Q: What does r²SCAN+U+rVV10 give for Tl2CuCl2F2 (space group Cmce, no. 64)?
A: The theoretical smallest direct gap is 1.45 eV and the theoretical SOC-corrected band gap is 1.38 eV.

Task: estimate the r²SCAN+rVV10 result for Cu3ReCl2F6 (space group C2/m, no. 12).
Answer: formation energy from the elements -1.6 eV/atom

Q: What does r²SCAN give for ZrZnInAl (space group Pmmm)?
A: The nearest-neighbour bond length d(Zn–In) is 2.93 angstrom and the nearest-neighbour bond length d(Zr–Al) is 2.93 angstrom.

Task: estimate the r²SCAN+rVV10 result for KNaAg2Se2 (space group P-3m1, no. 164).
Answer: valence-band separation E_v1 − E_v2 0.00 eV